Simulation summary

Task: estimate the r2SCAN ΔSCF on r2SCAN+rVV10 geometries result for a surface O atom (bonded to 2 Si, and to Al of the adsorbate; 1.5 Å below the adsorbate-free surface's top heavy atom) beside intact adsorbed AlEt3 on a-SiO2 (4.1 Si-CH3/nm²) (adsorption density 0.69 nm⁻²) (remark: its lab check passed, but had no case like this; one small patch, and a learned potential made the glass; at best metastable, as a reacted form is lower).
Answer: O 1s XPS binding energy referred to the vacuum level of the surface before adsorption and calibrated to a single measured peak 537.84 eV, O 1s BE shift from the substrate signal 0.51 eV, initial-state term of ΔEB(O 1s) relative to the substrate line 0.64 eV and screening component of the substrate-referenced oxygen 1s binding-energy shift -0.13 eV

Q: What does HSE06 ΔSCF on r2SCAN+rVV10 geometries give for a surface O atom (bonded to H and Hf, and to Hf of the adsorbate; donating an H bond to Br; 0.1 Å above the adsorbate-free surface's top heavy atom) beside reacted HfBr4 (split into Br3Hf (on Hf and O) and Br (on Hf)) on (-111)-oriented monoclinic HfO2 after surface hydroxylation (2.3 × 10¹⁴ terminal and 2.3 × 10¹⁴ bridging OH groups/cm²) (adsorption density 0.76 nm⁻²) (remark: its lab check passed, but had no case like this; other products may be lower)?
A: The O 1s XPS binding energy referred to the vacuum level of the surface before adsorption and calibrated to a single measured peak is 536.66 eV and the O 1s BE shift from the substrate signal is 1.46 eV.

Q: What does r2SCAN ΔSCF on r2SCAN+rVV10 geometries give for an O atom (bonded to H and C, and to Zr of the surface) of intact adsorbed acetic acid on clean (-111) face of ZrO2 in the monoclinic phase (adsorption density 0.75 nm⁻²) (remark: its lab check passed, but had no case like this; at best metastable, as a reacted form is lower)?
A: The O 1s XPS binding energy referred to the vacuum level of the surface before adsorption and calibrated to a single measured peak is 538.39 eV, the O 1s BE shift from the substrate signal is 3.24 eV, the initial-state term of ΔEB(O 1s) relative to the substrate line is 1.75 eV and the screening component of the substrate-referenced oxygen 1s binding-energy shift is 1.49 eV.

Q: What does r2SCAN ΔSCF on r2SCAN+rVV10 geometries give for a surface O atom (bonded to H and 3 In; 0.3 Å below the surface's top heavy atom; one of 3 alike) of OH-terminated bixbyite In2O3(111) with a bridging OH density of 3.4 nm⁻²?
A: The oxygen 1s ionisation energy referred to the vacuum level and calibrated against one measured line is 536.43 eV, the O 1s BE shift from the substrate signal is 2.56 eV, the initial-state term of ΔEB(O 1s) relative to the substrate line is 1.47 eV and the screening component of the substrate-referenced oxygen 1s binding-energy shift is 1.09 eV.

Q: What does r2SCAN ΔSCF on r2SCAN+rVV10 geometries give for a surface O atom (bonded to 3 Ru, and to Al of the adsorbate; 0.1 Å above the adsorbate-free surface's top heavy atom) beside intact adsorbed AlEt3 on (0001) face of ruthenium with 25% of its hcp hollows filled by oxygen in a 2×2 superstructure (adsorption density 0.99 nm⁻²) (remark: its lab check passed, but had no case like this)?
A: The O 1s core-level binding energy (CLBE, Fermi-level reference, aligned to one measured peak) is 530.66 eV.

Task: estimate the PBEsol ΔSCF on r2SCAN+rVV10 geometries result for an O atom (bonded to C and Sn; one of 4 alike) of gaseous bis(acetylacetonato)tin (Sn(acac)2) (isolated, in vacuum).
Answer: oxygen 1s ionisation energy referred to the vacuum level and calibrated against one measured line 536.78 eV and EB(O 1s) − EB(O 1s of O bonded to 2 H in gas-phase H2O) -3.12 eV

Task: estimate the HSE06 ΔSCF on r2SCAN+rVV10 geometries result for an O atom (bonded to H and C; donating an H bond to O) of intact adsorbed HCOOH on amorphous Al2O3 with 7.2 OH per nm² (coverage 0.90 per nm²) (remark: one small patch, and a learned potential made the glass; the surface is metastable, as it has a lower form; at best metastable, as a reacted form is lower; less sure, as electrons probably drifted into a level that the hole pulls down).
Answer: O 1s XPS binding energy referred to the vacuum level of the surface before adsorption and calibrated to a single measured peak 539.67 eV and O 1s BE shift from the substrate signal 3.68 eV

Task: estimate the r2SCAN ΔSCF on r2SCAN+rVV10 geometries result for a surface O atom (bonded to Ga, and to Si of the adsorbate; 0.4 Å below the adsorbate-free surface's top heavy atom; one of 2 alike) beside the adsorbed product of the step O-H* + O-SiMe2(NMe2)* → (O)2SiMe2* + HNMe2 (earlier: SiMe2(NMe2)2 binds at O-H and loses NMe2 as HNMe2) on amorphous InGaZnO4 surface at a coverage of 6.9 OH per nm² (adsorption density 0.86 nm⁻²) (remark: its lab check passed, but had no case like this; one small patch, and a learned potential made the glass; the surface is metastable, as it has a lower form; the product may have lower forms).
Answer: O 1s XPS binding energy referred to the vacuum level of the surface before adsorption and calibrated to a single measured peak 535.40 eV, O 1s BE shift from the substrate signal 0.85 eV, initial-state term of ΔEB(O 1s) relative to the substrate line -0.20 eV and screening component of the substrate-referenced oxygen 1s binding-energy shift 1.05 eV

Task: estimate the r2SCAN ΔSCF on r2SCAN+rVV10 geometries result for an O atom (bonded to C; one of 2 alike) of intact adsorbed CoCp(CO)2 on bare (110) face of NiAl (adsorption density 1.08 nm⁻²) (remark: its lab check passed, but had no case like this).
Answer: O 1s core-level binding energy (CLBE, Fermi-level reference, aligned to one measured peak) 531.27 eV

Q: What does PBEsol ΔSCF on r2SCAN+rVV10 geometries give for a surface O atom (bonded to 3 Cu, and to Hf of the adsorbate; 0.3 Å above the adsorbate-free surface's top heavy atom; one of 2 alike) beside the adsorbed product of the step HfCl4 → HfCl3* + Cl* on bare (111) face of Cu2O (adsorption density 0.81 nm⁻²) (remark: its lab check passed, but had no case like this; another termination may be more stable; the surface is metastable, as it has a lower form; the product may have lower forms; less sure, as electrons probably drifted into a level that the hole pulls down)?
A: The O 1s XPS binding energy referred to the vacuum level of the surface before adsorption and calibrated to a single measured peak is 535.84 eV and the O 1s BE shift from the substrate signal is -0.17 eV.

Q: What does r2SCAN ΔSCF on r2SCAN+rVV10 geometries give for an O atom (bonded to 2 O) of gaseous ozone (O3) (isolated, in vacuum)?
A: The oxygen 1s ionisation energy referred to the vacuum level and calibrated against one measured line is 547.30 eV, the EB(O 1s) − EB(O 1s of O bonded to 2 H in gas-phase H2O) is 7.40 eV, the initial-state term of ΔEB(O 1s) relative to O attached to 2 H in H2O gas is 8.18 eV and the O 1s core-level shift minus its initial-state part, relative to O bonded to 2 H in gas-phase H2O is -0.78 eV.

Q: What does PBEsol ΔSCF on r2SCAN geometries give for an O atom (bonded to 2 Hf at 1.96 to 2.00 Å and 1 Ti at 2.05 Å; 2.9 Å from the defect's centre; 2.0 Å into the monoclinic HfO2(010) from the electrode's outer plane) at O on N's site (in the electrode's outer plane) in a stack of HfO2 (monoclinic, (010) orientation) between TiN(001) electrode layers (remark: atoms' shifts narrowly missed their lab check; one small model of the interface; the stack has a lower, rebuilt form; the oxide's binding energies are probably too high)?
A: The O 1s core-electron binding energy (CEBE) from the Fermi level, with one-line calibration to experiment is 531.11 eV.